Simulation summary

triclinic ordered Ga₀.₃₇₅Al₀.₆₂₅As (P1); HSE06@PBE; calculated direct band gap 2.068 eV
orthorhombic Pb₃CdSe₄ (Amm2); r2SCAN+rVV10; calculated direct band gap 0.925 eV
monoclinic BaCaAl₄O₈ (Pm), -2.25% isotropic strain within the (100) plane; LDA; calculated direct band gap 4.443 eV
orthorhombic BaGa₂O₄ (Pnma); PBEsol; calculated direct band gap 2.242 eV
monoclinic Sr₃MoO₆ (P2₁/c); r2SCAN; calculated direct band gap 2.858 eV
BaNaBiS3 (P21/m), on the lattice of BaAgBiS3; r2SCAN0; calculated direct band gap 3.075 eV
tetragonal Cs₂UO₄ (I4/mmm), (001)-plane biaxial strain: +2.25%, cell clamped out of plane; r2SCAN+D3(BJ); calculated direct band gap 2.035 eV
Ba2TlSbO6 (Fm-3m), -4.5% biaxial strain in the (001) plane; PBEsol; calculated direct band gap 0.275 eV
orthorhombic Sc₂S₃ (Fddd), at 0.5 GPa; HSE06; calculated direct band gap 2.005 eV; mh* (harmonic average over directions) 0.456 m_e; vs observed: Sc2S3 (Fddd) at ambient pressure: band gap 2.8 eV
CaBiAsO6 (P312); HSE12; calculated direct band gap 3.997 eV
SiSe2 (P-3m1), +1.5% biaxial strain in the (0001) plane; r2SCAN+rVV10; calculated direct band gap 1.424 eV
Al3B3N3SbP2 (P31m), -0.75% biaxial strain in the (0001) plane; r2SCAN; calculated direct band gap 0.901 eV
CdC2N2S2 (C2/c), on the lattice of CaC2N2S2; r2SCAN+D4; calculated direct band gap 2.091 eV
tetragonal KAlSiO₄ (I-4); PBEsol; calculated direct band gap 4.710 eV
rhombohedral Zn₂HfSnO₆ (R3); DD-r2SCANH; calculated direct band gap 5.012 eV
rhombohedral Zn₃Ga₂Se₆ (R3), -2% isotropic strain within the (10-10) plane; HSE06; calculated direct band gap 2.251 eV